phonons alone in PBEsol, at 300 K run on CaThB₂N₂ in #38 finished: electron mean free path λ (300 K) = 5.7 nm
a calculation of effective masses (r2SCAN on HSE06's structure, without spin-orbit coupling) run on Zn₆SiO₈ in #8 finished: mean hole effective mass mh* = 2.02 m0, electron effective mass for density of states calculations = 0.28 m0, smallest principal value of the conduction-band effective mass tensor = 0.28 m0, effective electron mass mn* in the direction of largest mass = 0.31 m0, energy of the next band above the CBM at the same k-point, relative to the CBM = 3.89 eV, density of states effective mass of holes mdh = 4.25 m0
crystal optics for second-harmonic generation (r2SCAN's bands, shifted to HSE06's gap) run on RbZnVO₄ in #159, wavelength: 1064 finished: optical birefringence at 1064 nm = 0.001
r2SCAN+rVV10 run on Rb2AgBiBr6 in I4/m finished: crystal density = 4.74 g/cm3, energy relative to the most stable decomposition products = 3 meV per atom, E_coh per atom = 2.88 eV per atom
r2SCAN+rVV10 run on TlCrSn₂Se₆ in #63 finished: maximum local magnetic moment = 2.85 μ_B, saturation magnetization = 0.00 T, lowest energy among non-FM spin configurations, referenced to FM = -33 meV per magnetic atom
r2SCAN+rVV10 run on Ge₄Te₃I₂ in #8 finished: ΔEf = -0.12 eV per atom
r²SCAN run on Ba₃TlH in #221 finished: calculated bandgap = 0.00 eV
r2SCAN+rVV10 run on KSr2SbTe4 in C2/m finished: crystal density = 4.92 g/cm3, E_coh per atom = 3.45 eV per atom